With HSE, we obtain for tetragonal Ge2HfN4 in No. 122 a calculated E_gap of 3.79 eV.
Calculations on triclinic GeS8Si3 in No. 1 with HSE06+D3(BJ) yield a calculated E_gap of 3.60 eV.
Calculations on FeCo2In3Ga in C2/m with r²SCAN (remark: doubtful) yield a calculated E_gap of 0.00 eV.
With HSE, we obtain for PbCd4TeSe4 in Cm a calculated E_gap of 1.98 eV.
Calculations on tetragonal Ag2Ga2Sc in No. 139 (lattice parameters set to YAg2Ga2 values) with r²SCAN yield a calculated E_gap of 0.00 eV.
With HSE, we obtain for ZnGa2SiAs4 in I-42m (+2% biaxial strain in the (100) plane, other dimensions held) a calculated E_gap of 1.28 eV.
With DD-r²SCANH, we obtain for cubic K2PRb in No. 225 a calculated E_gap of 2.08 eV.
Calculations on tetragonal Ag2GeHgTe4 in No. 82 with HISS yield a calculated E_gap of 0.95 eV.
With HSE, we obtain for orthorhombic Ga6HfLa3Sc2 in No. 65 a calculated E_gap of 0.00 eV.
Calculations on Be2SnGeP2As2 in C2 with HISS yield a calculated E_gap of 1.67 eV.
Calculations on trigonal AlCo2Si2 in No. 164 with HSE12s yield a calculated E_gap of 0.00 eV.
Calculations on YV2Ga2 in I4/mmm (at 10 GPa) with HISS yield a calculated E_gap of 0.00 eV.
With HSE06+D3(BJ), we obtain for WSTe in R3m a calculated E_gap of 1.07 eV.
Calculations on KLiPdF6 in P312 (on the lattice of RbLiPdF6) with HSE yield a calculated E_gap of 4.57 eV.
With LDA, we obtain for rhombohedral AgInTi3Zr3 in No. 146 a calculated E_gap of 0.00 eV.
With HSE, we obtain for rhombohedral Cd3Se2Sn2Te3 in No. 160 a calculated E_gap of 0.00 eV.
Calculations on rhombohedral C4GeSi3Sn2 in No. 160 (at p = 3 GPa) with HSE yield a calculated E_gap of 0.00 eV.
Calculations on cubic Rh3Ru in No. 221 (lattice parameters set to Rh3Co values) with GGA-PBEsol yield a calculated E_gap of 0.00 eV.
With AM05, we obtain for tetragonal Al4GaP5 in No. 82 (biaxially strained by +0.5% in the (110) plane) a calculated E_gap of 1.46 eV.
With HSE, we obtain for rhombohedral S4TeZn5 in No. 160 a calculated E_gap of 1.18 eV.
Calculations on monoclinic LuNbS4 in No. 15 with PBEsol+DMFT yield a calculated E_gap of 0.56 eV.
With r²SCAN, we obtain for B11 TiAu in P4/nmm (+2.25% shear strain between [110] and [001]) a calculated E_gap of 0.00 eV.
With r²SCAN, we obtain for monoclinic N4Ti3 in No. 12 (lattice parameters set to Hf3N4 values) a calculated E_gap of 0.71 eV. As measured, unstrained N4Ti3 (phase not stated) has an optical gap of 0.93 eV.
With HLE17, we obtain for rhombohedral F6HgPt in No. 148 a calculated E_gap of 2.41 eV.